Calculated properties

With MGGAC, we obtain for a (112̄0)-oriented magnesium cyanamide surface (space group R3̄m, rhombohedral) (9.8 Å film) a calculated band gap of 4.6 eV.

With r2SCAN meta-GGA, we obtain for a (110)-oriented AuNb₈ surface (space group I4/mmm, tetragonal) (20.5 Å film) a surface energy of 2.6 J/m².

With MS-B86bl, we obtain for a (101)-oriented Pt₃Sc₂Ca surface (space group P4/mmm, tetragonal) (12.4 Å film) (remark: doubtful) a density of states within about 0.2 eV of the Fermi level of 0.601 states/eV per atom.

Calculations on a slab cut parallel to the (100) plane of Ga₄Ti₂La (about 14 Å thick (on the ordered crystal's own axes)) with HISS yield a work function of 4.5 eV.

Calculations on a (010)-oriented Ni₂Ti₄P₃ surface (space group Amm2, orthorhombic) (21.4 Å film) with optPBE-vdW (remark: doubtful: it includes the strain energy of another functional's geometry) yield a surface energy of 2.2 J/m².

With DFT-LDA, we obtain for a slab cut parallel to the (100) plane of Pt₂FeTi (about 8 Å thick ({110} on the underlying tetragonal axes), with Ni for the outermost Fe) (remark: doubtful) a work function of 4.5 eV.

Calculations on Ga₂ZnPdLa (space group I4̄m2, tetragonal) with r²SCAN-L (remark: doubtful: it includes the strain energy of another functional's geometry) yield a formation energy of -0.7 eV per atom.

Calculations on Mg-site Ga (Ga_Mg) in SnIn₂MgAs₄ (space group I4̄2m, tetragonal) (1 in 4) with PET-MAD-S 1.6+D3(BJ) (machine-learned potential) yield a substitution energy of 0.6 eV.

With r2SCAN meta-GGA, we obtain for NiCoY₂O₆ (space group R3̄, rhombohedral) a largest spin moment on one atom of 1.492 μB.

Calculations on O-site S (S_O) in Y₅Ge₃O (space group P6₃/mcm, hexagonal) (1 in 4) with r2SCAN meta-GGA yield a density of states within about 0.4 eV of the Fermi level of 0.409 states/eV per atom.

With PBEsol+D3(BJ), we obtain for In₃Se₄ (space group P4̄3m, cubic) a density of states within about 0.4 eV of the Fermi level of 0.405 states/eV per atom, a shear modulus (Hill average) of 5.38 GPa, a Young's modulus (Hill average) of 15.07 GPa, an elastic constant C11 of 29.80 GPa, an elastic constant C12 of 22.98 GPa and an elastic constant C44 of 7.31 GPa.

Calculations on a (110)-oriented AlZn₅Ag₄ surface (space group P4/mmm, tetragonal) (7.9 Å film) with r2SCAN meta-GGA yield a work function of 4.3 eV.